Simulation summary

Within r2SCAN+rVV10, the band of the O-H stretch of hydrogen-bonded OH bonded to two Hf (the highest in wavenumber of 3 such; one mode per cell) at the reacting site before the step O-H* + (O)2HfCl2* → (O)3HfCl* + HCl (earlier: HfCl4 binds at O-H and loses Cl as HCl, then the grafted group loses Cl as HCl to another O-H; one surface proton had also moved) on hydroxylated m-HfO2(001) surface at a bridging OH coverage of 7.6 nm⁻² (1.1 nm² per periodic cell) (remark: such values missed their lab check in r2SCAN+rVV10) is found to have a ν̃_harm of 3356 cm^-1 and a harmonic band position after H → D exchange of 2444 cm^-1. Within DFT-r2SCAN, Ti_Hf–H_i in hafnon (hafnium silicate) (charge 0, C1 symmetry, local vibrational mode: the 2nd highest of 3, in a phonon gap) (remark: its lab check passed, but had no case like this) is found to have a ν_harm of 798 cm^-1 and a harmonic wavenumber after ¹⁶O → ¹⁸O isotopic substitution of one oxygen atom 0.98 Å from the defect's hydrogen of 776 cm^-1. Within HSE06 at r2SCAN's lattice, Sc on Ga's site next to interstitial N in wurtzite GaN (P63mc) (charge -1, C1 symmetry, local vibrational mode: the 3rd highest of 5) (remark: the structure may be metastable in r2SCAN; may lie within the host's longitudinal optical band) is found to have a ν_harm of 772 cm^-1. V_Ca–H_i in fluorite calcium fluoride (charge -1, C2v symmetry, local vibrational mode: the 3rd highest of 4, a bend or wag of H across its bonds to F and F) was studied in PBEsol at r2SCAN's lattice, where its ω_harm (72-site cell, 1 k-point) equals 1163 cm^-1. The band of the Mo-O stretch of OH bonded to Mo (mixed with the motion of the slab's own bonds; one mode per cell) at the reacting site after the step O-MoCl3(OH)* + H2O → O-MoCl2(OH)2* + HCl (earlier: MoCl5 binds at O-H and loses Cl as HCl, then H2O replaces the grafted group's Cl with OH, releasing HCl) on SiO2(101) (α-cristobalite, 4.9 single silanols/nm²) (1.6 nm² per periodic cell) was studied in r2SCAN+rVV10 (remark: such values missed their lab check in r2SCAN+rVV10; the product may have lower forms; less sure, as it couples to atoms that were held), where its ν̃_harm equals 682 cm^-1 and its harmonic band position after H → D exchange equals 674 cm^-1. Within DFT-PBEsol, the band of the wag of CH2 bonded to C and Ir (mixed with the rock of CH3 bonded to C; one mode per cell) at the reacting site before the step Et* + H* → C2H6 (earlier: C2H6 dissociates at a bond to H) on Ir(111) (clean) (1.0 nm² per periodic cell) (remark: such values missed their lab check in r2SCAN+rVV10) is found to have a ν̃_harm of 1098 cm^-1. Within DFT-PBEsol, the band of the Si-H stretch of SiH bonded to three Si (2 modes per cell) beside the reacting site before the step SiH2Cl2(g) → SiH2Cl* + Cl* (at two bonded surface atoms (bare Si and bare Ge)) on otherwise H-covered Si(110) (1.3 nm² cell) is found to have an intensity-weighted mean harmonic frequency of 2081 cm^-1. A gain peak (mostly the O-H stretch of weakly hydrogen-bonded OH bonded to Si) in the infrared difference spectrum (after less before, reacting groups only, field normal to the surface, 20 cm-1 line width) of the step O-H* + MoO2Cl2 → O-MoO2Cl* + HCl on 4H-SiC(0001) surface with each topmost Si atom terminated by one OH group (1.0 nm² per periodic cell) was studied in r2SCAN+rVV10 (remark: an idealized termination; the product may have lower forms), where its ν̃_harm equals 3697 cm^-1. Within PBEsol at r2SCAN's lattice, Be_In–Si_In in InP (indium phosphide) (charge 0, Cs symmetry, local vibrational mode: the 2nd highest of 12 found about its light atoms) (remark: further local modes may be missing; the cell may be too small) is found to have an ω_harm (64-site cell, 1 k-point) of 452 cm^-1. Within r2SCAN+rVV10, a loss peak (mostly the C-H stretch of CH3 bonded to N; the highest in wavenumber of 3 such) in the infrared difference spectrum (after less before, reacting groups only, field normal to the surface, 20 cm-1 line width) of the step NMe2* → NMe* + CH3* (earlier: NMe2 is adsorbed alone) on bare Ru(0001) (1.0 nm² cell) (remark: such values missed their lab check in r2SCAN+rVV10; the product may have lower forms) is found to have a ν̃_harm of 2983 cm^-1. Within RPBE at r2SCAN's lattice, B on Mg's site next to a vacancy of O in MgO (Fm-3m) (charge 0, Cs symmetry, local vibrational mode: the 2nd highest of 2, an asymmetric O-B-O stretch) (remark: its lab check passed, but had no case like this; may lie within the host's longitudinal optical band) is found to have a ν_harm of 749 cm^-1. Within RPBE at r2SCAN's lattice, C_As–Sn_In in CuAu-type InGaAs2 (In and Ga in alternate (001) planes (the real alloy is mostly random), charge 0, Cs symmetry, local vibrational mode: the highest of 3) is found to have an ω_harm (64-site cell, 1 k-point) of 535 cm^-1. Within r2SCAN+rVV10, the band of the rock of CH3 bonded to Al (the lower in wavenumber of 2 such; one mode per cell) at the reacting site after the step AlMe2(OiPr) → AlMe(OiPr)* + Me* on bare Mo(110) (1.1 nm² cell) (remark: such values missed their lab check in r2SCAN+rVV10; the product may have lower forms) is found to have a ν̃_harm of 606 cm^-1 and a harmonic band position after H → D exchange of 467 cm^-1. A gain peak (mostly the C-O stretch of O bonded to C and W; the higher in wavenumber of 2 such) in the infrared difference spectrum (after less before, reacting groups only, field normal to the surface, 20 cm-1 line width) of the step Ru(dmbd)(CO)3 → Ru(dmbd)(CO)2* + CO* (dmbd = 2,3-dimethylbutadiene) on W(110) (clean) (1.1 nm² per periodic cell) was studied in r2SCAN+rVV10 (remark: such values missed their lab check in r2SCAN+rVV10; the product may have lower forms), where its ν̃_harm equals 1446 cm^-1. W_In–O_i in bixbyite indium oxide (Ia-3) (charge +1, C1 symmetry, local vibrational mode: the 3rd highest of 5, mostly of atoms other than the defect's O) was studied in HSE06 at r2SCAN's lattice (remark: its lab check passed, but had no case like this), where its ν_harm equals 690 cm^-1. H_i in theta-alumina (charge -1, Cs symmetry, local vibrational mode: the highest of 3, an asymmetric Al-H-Al stretch) was studied in HSE06 at r2SCAN's lattice, where its ν_harm equals 2032 cm^-1. N_O–Sr_La in rhombohedral lanthanum aluminate (charge +2, C1 symmetry, local vibrational mode: the 3rd highest of 3 found about its light atoms) was studied in PBEsol at r2SCAN's lattice (remark: its lab check passed, but had no case like this; may lie within the host's longitudinal optical band), where its ν_harm equals 762 cm^-1. Within rev-vdW-DF2, the band of the bend of OH bonded to Ga (the higher in wavenumber of 2 such; one mode per cell) at the reacting site after the step O-GaMe2* + H2O → O-GaMe(OH)* + CH4 (earlier: GaMe3 binds at O-H and loses Me as CH4) on amorphous InGaZnO4 surface with 6.9 OH groups per nm² (1.2 nm² per periodic cell) (remark: such values missed their lab check in r2SCAN+rVV10; one small patch, and a learned potential made the glass; the product may have lower forms) is found to have a ν̃_harm of 919 cm^-1. The band of the Si-C stretch of CH3 bonded to Si (the lower in wavenumber of 2 such; one mode per cell) at the reacting site after the step N-H* + SiMe2(NMe2)2 → N-SiMe(NMe2)2* + CH4 on β-Si3N4(0001) surface terminated with 6.0 NH2 and 6.0 NH per nm² (1.5 nm² per periodic cell) was studied in r2SCAN+rVV10 (remark: such values missed their lab check in r2SCAN+rVV10; the product may have lower forms), where its ν̃_harm equals 711 cm^-1. The band of the N-H stretch of NH bonded to three Al (one mode per cell) at the reacting site before the step N-H* + N-Hf(NH2)3* → (N)2Hf(NH2)2* + NH3 (earlier: HfCl4 binds at N-H and loses Cl as HCl, then NH3 replaces the grafted group's Cl with NH2, releasing HCl (three times)) on AlN(10-10), with one NH2 on each top Al and one H on each top N (0.9 nm² cell) was studied in rev-vdW-DF2, where its ν̃_harm equals 3312 cm^-1. Within DFT-PBEsol, Cl_Se–O_Se in 2H-tungsten diselenide (2H polytype, at the measured lattice, charge +1, C3v symmetry, local vibrational mode: the 2nd highest of 4, 2-fold degenerate) is found to have a ν_harm of 499 cm^-1. Within RPBE at r2SCAN's lattice, B_Ga–O_As in GaAs (gallium arsenide) (charge -1, Cs symmetry, local vibrational mode: the 3rd highest of 4) is found to have an ω_harm (64-site cell, 1 k-point) of 430 cm^-1. Within DFT-PBEsol, N_S–H_i in tungstenite (tungsten disulfide) (P63/mmc) (2H polytype, at the measured lattice, charge 0, C3v symmetry, local vibrational mode: the highest of 4, mainly a stretch of N-H) is found to have a ν_harm of 3358 cm^-1. Within rev-vdW-DF2, the band of the umbrella of CH3 bonded to In (2 modes per cell) at the reacting site after the step InMe3 → InMe2* + Me* on Rh(111) (clean) (1.0 nm² per periodic cell) (remark: such values missed their lab check in r2SCAN+rVV10; the product may have lower forms) is found to have an intensity-weighted mean harmonic frequency of 1088 cm^-1. The band of the bend of OH bonded to Hf and two Zr (mixed with the bend of OH bonded to two Zr; the higher in wavenumber of 2 such; one mode per cell) at the reacting site after the step O-H* + HfCl4 → O-HfCl3* + HCl on hydroxylated m-ZrO2(001) surface at a bridging OH coverage of 7.5 nm⁻² (1.1 nm² per periodic cell) was studied in DFT-PBEsol (remark: such values missed their lab check in r2SCAN+rVV10; the product may have lower forms), where its ν̃_harm equals 753 cm^-1. Within rev-vdW-DF2, the band of the C-H stretch of CH3 bonded to N (mixed with the antisymmetric C-H stretch of CH3 bonded to N; the higher in wavenumber of 2 such; 2 modes per cell) at the reacting site after the step SiMe3(NMe2) → SiMe3* + NMe2* on Al(111) (clean) (1.1 nm² per periodic cell) (remark: such values missed their lab check in r2SCAN+rVV10; the product may have lower forms) is found to have an intensity-weighted mean harmonic frequency of 2873 cm^-1. Within DFT-r2SCAN, Al_B–C_B in h-boron nitride (at the measured lattice, charge -1, C1 symmetry, local vibrational mode: the only one) (remark: the defect's name may not fit its relaxed structure; may lie within the host's longitudinal optical band) is found to have a ν_harm of 1558 cm^-1. Within DFT-PBEsol, the band of the symmetric B-H stretch of BH2 bonded to two Ge (one mode per cell) at the reacting site after the step B2H6(g) → BH3* + BH3(g) (at two bonded surface atoms (bare Ge and bare Ge)) on otherwise H-covered Ge(110) (1.4 nm² cell) (remark: the product may have lower forms) is found to have a ν̃_harm of 2471 cm^-1.